DFT results

An atomically thin sheet of rhombohedral MoSeTe (R3m) (4 layers) was studied in r2SCAN+D3(BJ), where its cleavage energy equals 0.54 J/m2. Within DFT (LDA), an atomically thin sheet of rhombohedral BiSbSeTe2 (R3m) (2 layers) is found to have a cleavage energy of 0.37 J/m2. A sheet of CdTeMoO6 (P-421m) (1 layer) was studied in PBE+D3(BJ), where its cleavage energy equals 0.53 J/m2. Within DFT (LDA), a sheet of HfSSe (P3m1) (5 layers) is found to have a cleavage energy of 0.28 J/m2. An atomically thin sheet of epsilon-gallium selenide (2 layers) was studied in PET-OMat-S+D3(BJ) (machine-learned potential), where its cleavage energy equals 0.30 J/m2. Within PET-OMat-S+D3(BJ) (machine-learned potential), an atomically thin sheet of monoclinic WMoSe4 (Cm) (2 layers) is found to have a cleavage energy of 0.56 J/m2. Within rVV10, an atomically thin sheet of rhombohedral cadmium chloride (R-3m) (3 layers) is found to have a cleavage energy of 0.27 J/m2. An atomically thin sheet of bulk Janus 3R-MoSSe (2 layers) was studied in PBE+D3(BJ), where its cleavage energy equals 0.61 J/m2. Within PBE+D3(BJ), an atomically thin sheet of monoclinic SnPtSSe3 (Pm) (1 layer) is found to have a cleavage energy of 0.49 J/m2. Within PBE+D3(BJ), an atomically thin sheet of rhombohedral BiScSTe2 (R3m) (2 layers) is found to have a cleavage energy of 0.77 J/m2. An atomically thin sheet of rhombohedral InSbSTe2 (R3m) (2 layers) was studied in PBE+D3(BJ), where its cleavage energy equals 0.41 J/m2. Within PET-OMat-S+D3(BJ) (machine-learned potential), an atomically thin sheet of monoclinic ZnPS3 (C2/m) (3 layers) is found to have a cleavage energy of 0.33 J/m2. An atomically thin sheet of trigonal Sn4SeS7 (P3m1) (2 layers) was studied in PBE+D3(BJ), where its cleavage energy equals 0.34 J/m2. Within PBE+D3(BJ), a sheet of HfZrO3Te (Pmm2) (2 layers) is found to have a cleavage energy of 0.39 J/m2. Within PBE+D3(BJ), an atomically thin sheet of monoclinic MgZnCl4 (P2/m) (1 layer) is found to have a cleavage energy of 0.20 J/m2. Within PBE+D3(BJ), an atomically thin sheet of monoclinic Pt2SSe3 (P2/m) (2 layers) is found to have a cleavage energy of 0.66 J/m2. Within PBE+D3(BJ), a sheet of ZrSeTe (P3m1) (1 layer) is found to have a cleavage energy of 0.48 J/m2. An atomically thin sheet of monoclinic InGaSSe (Cm) (1 layer) was studied in PET-OMAD-S+D3(BJ) (machine-learned potential), where its cleavage energy equals 0.47 J/m2. An atomically thin sheet of orthorhombic antimony telluride (Pnma) (1 layer) was studied in DFT (LDA), where its cleavage energy equals 0.25 J/m2. Within optB86b-vdW, an atomically thin sheet of 2H-tungsten ditelluride (3 layers) is found to have a cleavage energy of 0.42 J/m2. An atomically thin sheet of hexagonal MoPBr (P6_3mc) (3 layers) was studied in PET-MAD-S 1.6+D3(BJ) (machine-learned potential), where its cleavage energy equals 0.59 J/m2. Within r2SCAN+rVV10, a sheet of alpha-SnS (Pnma) (2 layers) is found to have a cleavage energy of 0.53 J/m2. An atomically thin sheet of monoclinic Bi4Se5Te (C2/m) (2 layers) was studied in PBE+D3(BJ), where its cleavage energy equals 0.41 J/m2. Within rev-vdW-DF2, an atomically thin sheet of orthorhombic indium(I) bromide (Cmcm) (3 layers) is found to have a cleavage energy of 0.33 J/m2.